Computed values

When the recoil ejection of SiCl from the surface of (2×1)-reconstructed Si(100) surface with one H per dimer atom, of which 3.4 per nm² are then replaced with Cl (entire SiCl fragment knocked perpendicularly away from the surface, initially held by 3 Si–Si bonds with its Si atom 1.96 Å lower than the highest atom, lateral cell area 1.18 nm², 0 K) is calculated with HSE06 on r2SCAN geometries (remark: the same calculation in r2SCAN missed its lab check on differences between elements' cohesive energies), the frozen-fragment dissociation energy for loss of neutral SiCl is 6.34 eV.

When substitutional defect Ta_Mo in an unsupported 2H-MoSe2 sheet one monolayer thick is calculated with HSE06 (remark: such sites, shapes and spins missed their lab check), the nearest-neighbor distance of the Ta atom (to Se) in the -1 charge state is 2.56 Å and the Bader charge of the Ta atom in charge state -1 is 1.66 e.